Calculated properties

the aqueous oxidation of the Ge-H bond of GeH(SiH3)2-H (a cluster model of SiGe) by H2O2, 3 further explicit waters, etchant at 1 mol/L, one-step oxidation / ωB97M-V/SMD//B3LYP-D4 (remark: this method missed its lab check; the change with temperature is unreliable; B3LYP-D4 and ωB97M-V disagree, so the saddle may be misplaced; probably too high, as this functional overestimates saddles with a long O-O bond; ωB97M-V's barriers for Ge and SiGe are far above those from measured etch rates) / Gibbs free energy barrier at 80 °C (largest rise from the reactants or any preceding minimum) 172.8 kJ mol⁻¹ / lg(k/s⁻¹) per bond from Eyring theory at 80 °C and c(etchant) = 1 mol/L -12.7
NH4⁺-assisted cleavage by F⁻ of the Si–O bond in a SiF3-OSiH3 cluster representing SiO2 in water, associative route in 1 M pre-associated etchant with 3 extra explicit solvent waters / ωB97M-V/SMD//B3LYP-D4 (remark: this method missed its lab check; the change with temperature is unreliable) / Gibbs free energy barrier at 80 °C (largest rise from the reactants or any preceding minimum) 40.6 kJ mol⁻¹ / lg(k/s⁻¹) per bond from Eyring theory at 80 °C and c(preassociated etchant) = 1 mol/L 6.9
H2SO4 attack on a Ge(OH)3-OGe(OH)3 cluster representing GeO2 with Ge–O bond rupture in aqueous medium, associative route in 1 M pre-associated etchant with 3 extra explicit solvent waters / ωB97M-V/SMD//B3LYP-D4 (remark: this method missed its lab check; the change with temperature is unreliable) / Gibbs free energy barrier at 80 °C (largest rise from the reactants or any preceding minimum) 47.1 kJ mol⁻¹ / lg(k/s⁻¹) per bond from Eyring theory at 80 °C and c(preassociated etchant) = 1 mol/L 5.9 / Gibbs free energy barrier at 160 °C (largest rise from the reactants or any preceding minimum) 66.1 kJ mol⁻¹ / lg(k/s⁻¹) per bond from Eyring theory at 160 °C and c(preassociated etchant) = 1 mol/L 5.0
Ge–Si oxidation by H2O2(aq) in SiGe modeled as the GeH(GeH3)(SiH3)-SiH3 cluster, stepwise oxidative pathway, 1 M etchant, 3 added explicit waters / ωB97M-V/SMD//B3LYP-D4 (remark: this method missed its lab check; the change with temperature is unreliable; ωB97M-V's barriers for Ge and SiGe are far above those from measured etch rates) / Gibbs free energy barrier at 80 °C (largest rise from the reactants or any preceding minimum) 138.7 kJ mol⁻¹ / lg(k/s⁻¹) per bond from Eyring theory at 80 °C and c(etchant) = 1 mol/L -7.6
H3PO4 attack on a Si(OSiH3)2Cl-OSiH3 cluster representing SiO2 with Si–O bond rupture in aqueous medium, with 3 extra explicit water molecules and 1 M etchant, via an associative route / ωB97M-V/SMD//B3LYP-D4 (remark: this method missed its lab check; the change with temperature is unreliable) / Gibbs free energy barrier at 80 °C (largest rise from the reactants or any preceding minimum) 93.0 kJ mol⁻¹ / lg(k/s⁻¹) per bond from Eyring theory at 80 °C and c(etchant) = 1 mol/L -0.9 / Gibbs free energy barrier at 160 °C (largest rise from the reactants or any preceding minimum) 112.6 kJ mol⁻¹ / lg(k/s⁻¹) per bond from Eyring theory at 160 °C and c(etchant) = 1 mol/L -0.6
Si–H oxidation reaction of SiH2F-H with the HO2⁻ ion in aqueous solution, stepwise oxidative pathway, 1 M etchant, 3 added explicit waters / ωB97M-V/SMD//B3LYP-D4 (remark: this method missed its lab check; the change with temperature is unreliable; probably too high, as this functional overestimates saddles with a long O-O bond) / Gibbs free energy barrier at 80 °C (largest rise from the reactants or any preceding minimum) 73.3 kJ mol⁻¹ / lg(k/s⁻¹) per bond from Eyring theory at 80 °C and c(etchant) = 1 mol/L 2.0
the aqueous cleavage of the Si-N bond of Si(NH2)F2-NH2 (a cluster model of silicon nitride) by HF2⁻, 3 further explicit waters, etchant at 1 mol/L, associative path / ωB97M-V/SMD//B3LYP-D4 (remark: this method missed its lab check; the change with temperature is unreliable; ωB97M-V's Si-N barriers are far below those from measured etch rates) / Gibbs free energy barrier at 80 °C (largest rise from the reactants or any preceding minimum) 49.3 kJ mol⁻¹ / lg(k/s⁻¹) per bond from Eyring theory at 80 °C and c(etchant) = 1 mol/L 5.6
aqueous cleavage of the Si-O bond of Si(OSi(OH)3)2F-OSi(OH)3 (a cluster model of SiO2) by F⁻, with 3 extra explicit water molecules and 1 M etchant, via an associative route / ωB97M-V/SMD//B3LYP-D4 (remark: this method missed its lab check; the change with temperature is unreliable) / Gibbs free energy barrier at 80 °C (largest rise from the reactants or any preceding minimum) 68.2 kJ mol⁻¹ / lg(k/s⁻¹) per bond from Eyring theory at 80 °C and c(etchant) = 1 mol/L 2.8